First-principles data

r²SCAN+D3(BJ) predicts that ZrVS2Se2 (P2/m) has an average layer-to-layer distance of 5.952 angstrom.
r²SCAN+D3(BJ) predicts that monoclinic HfZrS₂Se₂ (No. 12) has an average layer-to-layer distance of 6.069 angstrom.
r²SCAN+rVV10 predicts that monoclinic Mn₂SnS₆ (No. 12) has an average layer-to-layer distance of 5.720 angstrom.
r²SCAN+D3(BJ) gives monoclinic NbSnS₂Se₂ (No. 12) an average layer-to-layer distance of 5.954 angstrom.
r²SCAN+D3(BJ) gives monoclinic W₄MoS₆Te₄ (No. 8) an average layer-to-layer distance of 6.756 angstrom.
HSE06+D3 predicts that monoclinic AsSBr (No. 11) has an average layer-to-layer distance of 6.289 angstrom.
r²SCAN+D3(BJ) predicts that Hf4ZrSTe9 (Cm) has an average layer-to-layer distance of 6.749 angstrom.
HSE06+D3 gives monoclinic WMoS₃Se (No. 10) an average layer-to-layer distance of 6.357 angstrom.
r²SCAN+D3(BJ) predicts that monoclinic Sb₆S₄Se₂Te₃ (No. 8) has an average layer-to-layer distance of 9.804 angstrom.
rev-vdW-DF2 predicts that monoclinic CuBr₂ (No. 12) has an average layer-to-layer distance of 5.910 angstrom.
rVV10 gives monoclinic CdSbI (No. 11) an average layer-to-layer distance of 10.70 angstrom.
r²SCAN+D3(BJ) gives monoclinic GaCl (No. 12) an average layer-to-layer distance of 5.385 angstrom.
rVV10 gives monoclinic VCl₃ (No. 12) an average layer-to-layer distance of 5.769 angstrom.
HSE06+D3 predicts that BiSBr (P21/m) has an average layer-to-layer distance of 6.205 angstrom.
HSE06+D3 predicts that monoclinic SnI₂O₆F₂ (No. 4) has an average layer-to-layer distance of 5.050 angstrom.
r²SCAN+D3(BJ) predicts that monoclinic At₂Br (No. 5) has an average layer-to-layer distance of 3.765 angstrom.
HSE06+D3 predicts that ZrSnS4 (P21/m) has an average layer-to-layer distance of 6.071 angstrom.
r²SCAN+rVV10 gives monoclinic MoTlOI₄ (No. 5) (remark: not the ground state) an average layer-to-layer distance of 6.816 angstrom.
r²SCAN+D3(BJ) predicts that monoclinic TaWReS₆ (No. 8) has an average layer-to-layer distance of 6.190 angstrom.
r²SCAN+D3(BJ) predicts that Sn2PtS6 (C2/m) has an average layer-to-layer distance of 5.727 angstrom.
r²SCAN+D3(BJ) gives monoclinic TaW₂SnS₈ (No. 8) an average layer-to-layer distance of 6.112 angstrom.
HSE06+D3 gives monoclinic Bi₂SSeI₂ (No. 6) an average layer-to-layer distance of 6.898 angstrom.
r²SCAN+D3(BJ) gives HfSeTe (Cm) an average layer-to-layer distance of 6.615 angstrom.
r²SCAN+D3(BJ) gives monoclinic Hf₃TaSe₈ (No. 10) an average layer-to-layer distance of 6.214 angstrom.
HSE06+D3 gives monoclinic WMoSe₂Te₂ (No. 8) an average layer-to-layer distance of 6.926 angstrom.
HSE06+D3 predicts that GeAsSe (C2/m) has an average layer-to-layer distance of 5.829 angstrom.
rVV10 gives monoclinic SbSeCl (No. 11) an average layer-to-layer distance of 6.046 angstrom.
HSE06+D3 gives monoclinic In₂Ga₆Se₇S (No. 8) an average layer-to-layer distance of 8.302 angstrom.
HSE06+D3 predicts that monoclinic SnGeSe₄ (No. 11) has an average layer-to-layer distance of 6.296 angstrom.
HSE06+D3 predicts that Sn5S2Se8 (C2/m) has an average layer-to-layer distance of 6.321 angstrom.
r²SCAN+D3(BJ) predicts that monoclinic Hf₅Se₆Te₄ (No. 8) has an average layer-to-layer distance of 6.585 angstrom.
r²SCAN+rVV10 predicts that monoclinic MnPdO₄ (No. 12) (remark: not the ground state) has an average layer-to-layer distance of 4.324 angstrom.